1. HZO (space group No. 7), nearest-neighbor v_O–La_Zr pair, an ordered alloy, in its lowest form at each charge: HSE06 (remark: not checked against measurements) lowest principal elastic dipole moment at charge +1 and EF = Ev (positive sign: defect expands the lattice) 7.9 eV, second-largest principal value of the elastic dipole tensor Pij at q = +1 with the Fermi level at the valence band edge (positive sign for expansion) 11.9 eV, maximum principal elastic dipole, charge +1, EF − E_VBM = 0 (positive for expansion) 13.5 eV
2. the gas-phase ligand exchange GeH(CH2CH3)3 + Zn(C2H5)2 → Ge(CH2CH3)4 + ZnH(C2H5): ωB97X-D3(BJ) r(Ge–C) for the bond formed in the first product 1.96 angstrom, Mayer bond order of the new Ge-C bond in the first product 1.03, charge on Ge in the first product from Hirshfeld population analysis 0.38 e, length of the newly formed Zn–H bond in the second product 1.54 angstrom, Mayer's bond order for the new zinc-hydrogen bond in the second-listed product 0.94, Hirshfeld charge on Zn in the second product 0.41 e
3. B-Nb2O5 (space group C2/c), interstitial Ag, with the pure elements as reservoirs: rev-vdW-DF2 with HSE06 band edges (remark: a lower state may be missing; not checked against measurements) E_form (EF at midgap) 1.16 eV, defect charge state q (EF at midgap) 1 e
4. o-ZrO₂ (Pca2₁, polar) with 3.12% of O sites vacant and uncompensated, (001) film at -2% biaxial strain, Zr32O62 cell, uniform polarization reversal with oxygen crossing the cation planes, through Pbcm: LDA (remark: not checked against measurements) switching barrier Eb 99.4 meV per formula unit, E_reversed − E_initial (dopants fixed in place) 2.6 meV per formula unit, ferroelectric polarization Ps along c, half of the total reversal 2P_s 64.1 μC cm⁻²
5. rock salt ZnO with Se on 4.17% of the anion sites, stress-free, Zn48O46Se2 cell: HSE06 on r2SCAN+rVV10 geometries (remark: not checked against measurements) valence-band-edge shift from the wurtzite phase, referenced to the anions 0.11 eV, shift of the conduction band minimum from its wurtzite-phase value, referenced to the anions 0.18 eV
6. adsorbed Ag monomer on compressively strained Ir(111) (1.5%, biaxial): r2SCAN+rVV10 d(ad–Ir), shortest, most stable site 2.72 angstrom, had at the global-minimum site (zero at the clean surface's outermost atom) 2.23 angstrom, q_Bader at the most stable adsorption site 0.26 e, magnitude of the adatom's Hirshfeld magnetic moment (spin only) at the lowest-energy site 0.00 μB, E_hcp − E_fcc 0.034 eV
7. gallium(III) phosphide, nearest-neighbor S_P–S_P pair, charge +1, spin 1/2, about C2v symmetry, nucleus: S with 4 Ga at 2.38 to 2.53 Å, part of the defect, 2.53 Å from the atom with the most spin, mean of 2 alike: HSE06 (remark: this charge is never the stable one; the isotropic part lacks core polarization) ³³S principal hyperfine coupling constant of smallest magnitude 113 MHz, intermediate-magnitude principal value of the ³³S hyperfine tensor 114 MHz, largest-magnitude principal component of A(³³S) 132 MHz
8. monoclinic HfO2 (space group P21/c), W on Hf's site next to interstitial H, charge +1, spin 1, about C1 symmetry, nucleus: Hf with 7 O at 2.04 to 2.25 Å, 3.36 Å from the atom with the most spin, the higher in isotropic coupling's size of 2 such: HSE06 (remark: hardly checked against measurements for such a metal; the isotropic part lacks core polarization) ¹⁷⁷Hf HFC principal value Aii (lowest in magnitude) 8.83 MHz, intermediate-magnitude principal value of the ¹⁷⁷Hf hyperfine tensor 9.40 MHz, largest-magnitude principal value of the ¹⁷⁷Hf hyperfine tensor 10.1 MHz